DFT results

According to HSEsol, ordered Hf$_{0.25}$Zr$_{0.25}$Ti$_{0.5}$O$_{2}$ (No. 6) has a computed direct band gap of 4.915 eV.
According to HSE06, ordered K$_{1.5}$Na$_{0.5}$CrO$_{4}$ (No. 164) (-3% strain along the [0001] axis, no transverse cell relaxation) has a computed direct band gap of 4.297 eV.